First-principles data

LDA (VWN) predicts that a sheet of SnSSe in P3m1 (4 layers) has a hole conductivity effective mass (directional harmonic mean) of 0.312 m₀.